Simulation summary

monoclinic GaAlO3 [C2/m], (100) surface, 11.7 Å film by LDA (remark: doubtful: it includes the strain energy of another functional's geometry) -> γ_surf 0.96 J m⁻²
GeO2 [I4_1/amd], point defect P_{O}, substitution level 1/20 by PBE0@PBE -> calculated widest DOS gap near the Fermi level E_F 2.814 eV, calculated HOMO-LUMO energy gap ΔE_HL 2.814 eV, total magnetic moment per cell 1 Bohr magnetons, highest spin magnetic moment among all atomic sites 0.338 Bohr magnetons [experimental value: undoped GeO2 (amorphous): optical gap 5.63 eV]
NbMo2CN2(11-20) [P3m1], 5.8 Å slab by r²SCAN -> work function 4.30 eV
LaBi2 [Cmce] by PET-MAD-S 1.6 (machine-learned potential) (remark: without LO-TO splitting) -> maximum zone-center phonon frequency (no LO-TO splitting) 111 1/cm
D019 Ni3Sn(0001), 6.3 Å slab by PET-OMat-S (machine-learned potential) -> γ_surf 1.39 J m⁻²
Mg2Be4P3N [Cm] by PBEsol -> calculated band gap 0.55 eV
hexagonal GaTe [P6_3/mmc], two-dimensional crystal, 3-layer slab by PBE+D3(BJ) -> cleavage energy E_cl 0.31 J m⁻²
SrPdZnSi2(100) [I-4m2], 4.3 Å slab by PBE -> γ_surf 0.94 J m⁻²
Ge5Si(100) [I-4m2], 6.1 Å slab, dangling bonds saturated with H by PBE0@PBE -> calculated band gap 2.62 eV
GeAsSe, point defect V_{Ge}^0 (site 1 of 2) in a sheet, calculated in a cell of 24 atoms by r²SCAN -> valence band maximum below the vacuum level 5.12 eV
AuPS4 [I-4], (100) surface, 13.1 Å film by PBEsol -> calculated band gap 0.46 eV
W, film, in (110) orientation,, approximately 9 Å thick by LDA -> work function 5.07 eV
ordered Cd0.2Hg0.8Te [F222], point defect Cu_{Hg} (site 1 of 2), substitution level 1/12 by r²SCAN -> energy of substitution 0.53 eV
AuGaS2 [R3m] by PBEsol+D3(BJ) (remark: doubtful: it includes the strain energy of another functional's geometry) -> heat of formation -0.29 eV/atom
Cd3HgZnSe5 [Cm] by r²SCAN -> mean nearest-neighbour (NN) distance of zinc for a coordination number of 4 2.482 angstrom
Mn2CoPtNi12 [I4/mmm] by r²SCAN -> D(E) averaged from about 0.4 eV below to about 0.4 eV above E_F 0.822 states/eV per atom, spin polarization near the Fermi level -60.24 %, highest spin magnetic moment among all atomic sites 3.603 Bohr magnetons
HfZrTiN3 [Fmm2] by r²SCAN -> D(E) averaged from about 0.4 eV below to about 0.4 eV above E_F 0.341 states/eV per atom
WMoSTe3 [P3m1], point defect Se_{Te} (site 1 of 3), substitution level 1/12 by rev-vdW-DF2 -> unit-cell parameter a 3.421 angstrom, c 13.65 angstrom, mean dopant-site bond length (CN = 3) 2.541 angstrom, per-atom volume change ΔV/V_0 -0.974 %
InGaAlAs3(11-20) [P3m1], 8.3 Å slab by LDA -> calculated lowest direct bandgap 1.118 eV
L12 PtAu3(111) [Pm-3m], 9.3 Å slab by PBEsol -> γ_surf 1.20 J m⁻²
GeSiC [C2/m] by r²SCAN -> D(E) averaged from about 0.2 eV below to about 0.2 eV above E_F 0.051 states/eV per atom
In2MnFeO6 [P-6m2], point defect V_{In}^0, relative to the pure elements, supercell of 30 atoms by PBE (remark: doubtful) -> defect formation enthalpy ΔH_f 3.69 eV
CoTe2 [P-3m1], two-dimensional crystal, 3-layer slab by rev-vdW-DF2 -> average distance from each atom to its closest neighbor 2.538 angstrom, thickness d from the bottommost to the topmost atom 13.90 angstrom, mean layer spacing 5.567 angstrom
Si7Ge [Cm], neutral Ge-on-Si antisite (site 7 of 7), 32-atom cell, Si-rich by r²SCAN -> defect formation enthalpy ΔH_f -0.15 eV